DFT results

[r²SCAN+rVV10] ordered Mg0.75Zn0.25In2S4 (Pm, no. 6): volume = 21.8 Å³/atom
[r2SCAN] Zn2PtO4 (Cm, no. 8): volume = 11.2 Å³/atom